* bare θ-TaN(0001), ending in Ta, ordered monolayer of the phosphonic acid C18H39O3P (R-PO(OH)2 → RPO3H* + ½ H2, R = octadecyl), 3.36 molecules per nm², 1 per cell: rev-vdW-DF2 (remark: this kind of calculation missed its lab check; such tilts were far too large; a packing that reacted further is lower, so the layer may not last) tail tilt angle θ from the surface normal 53 °
* clean Ru(10-10) single-crystal surface, ordered monolayer of the carboxylic acid C5H10O2 (R-COOH → RCOO* + ½ H2, R = butyl), 4.36 molecules per nm², 1 per cell: rev-vdW-DF2 (remark: this kind of calculation missed its lab check; such tilts were far too large) tail tilt angle θ from the surface normal 47 °
* hydroxylated wurtzite ZnO(0001), with 5.6 bridging OH per nm², ordered monolayer of the silanetriol C10H7F17O3Si (O-H* + R-Si(OH)3 → O-Si(OH)2R* + H2O, R = 1H,1H,2H,2H-perfluorodecyl), 2.77 molecules per nm², 1 per cell: rev-vdW-DF2 (remark: this kind of calculation missed its lab check; the polar slab has an unscreened field; such tilts were far too large; the silanes aren't cross-linked; protons moved, so the layer isn't quite the equation's product; includes a rearrangement of the surface) tail tilt angle θ from the surface normal 46 °
* bare (10-10)-oriented AlN surface, ordered monolayer of the amine C10H6F17N (R-NH2 → RNH2*, R = 1H,1H,2H,2H-perfluorodecyl), 2.16 molecules per nm², 1 per cell: rev-vdW-DF2 (remark: this kind of calculation missed its lab check; such tilts were far too large; protons moved, so the layer isn't quite the equation's product) tail tilt angle θ from the surface normal 58 °
* clean Al(111) single-crystal surface, ordered monolayer of the phosphonic acid C11H25O4P (R-PO(OH)2 → RPO3H* + ½ H2, R = 11-hydroxyundecyl), 3.63 molecules per nm², 1 per cell: rev-vdW-DF2 (remark: this kind of calculation missed its lab check; such tilts were far too large) tail tilt angle θ from the surface normal 51 °
* bare (110)-oriented NiAl surface, ordered monolayer of the thiol C6HF5S (R-SH → RS* + ½ H2, R = pentafluorophenyl), 2.89 molecules per nm², 1 per cell: rev-vdW-DF2 (remark: this kind of calculation missed its lab check; such tilts were far too large) tail tilt angle θ from the surface normal 42 °